Calculations on tetragonal ordered PbS$_{0.5}$Se$_{0.5}$ in P4/nmm, No. 129 (ε$_{biax}$ = +1.5% in the (001) plane) with PBEsol yield an energy relative to the unstrained structure of 5.455 meV/atom and a mean in-plane normal stress in the tension-positive convention of 2.114 GPa.